monoclinic NiTi7Si8 (Pm, monoclinic) by DFT-r2SCAN -> DOS near E_F (about ±0.4 eV) 0.545 states/eV per atom
monoclinic ordered Hf0.5Ti0.5O2 (C2/m, monoclinic), +3% biaxial strain in the (010) plane by r2SCAN+D3(BJ)-ATM -> computed minimum direct energy gap 3.311 eV
monoclinic RuPt3Ge2Si2 (Pm, monoclinic) by MACE-MPA-0 (machine-learned potential) -> compression modulus 179 GPa
trigonal HfSi5C6 (P3m1, trigonal) by DFT-PBEsol -> V/N 11.2 A^3/atom